At the HSE06 fit to orders, Monte Carlo level, LiNi5CoO8 (lithium nickel cobalt oxide) [Immm] (transition: Néel) shows a Néel temperature from HSE06 energy mapping of 303 K.
At the HSE06 fit to orders, Monte Carlo level, FeOsO4 [I41md] (remark: classical, and 1050 K with the quantum factor) shows a Néel temperature from HSE06 energy mapping of 679 K.
At the HSE06 fit to orders, Monte Carlo level, KCuFeO2F2 [P4/nmm] (couplings: orders-hse06, transition: Néel, kelvin: 300) (remark: classical, and 367 K with the quantum factor) shows a Néel temperature from HSE06 energy mapping of 176 K.
According to HSE06 fit to orders, Monte Carlo, Li5BeMn2N3S [Pc] (transition: Néel) has a Néel temperature from HSE06 energy mapping of 1040 K.